With LDA (CP2K, unrelaxed, basis: double-ζ polarised, grid ry: 600, mesh ang: 24, reach ang: 12, transmission mesh ang: 130), we obtain for a (10-11) grain boundary in Ru a specific resistance γR of 0.285 fΩ m².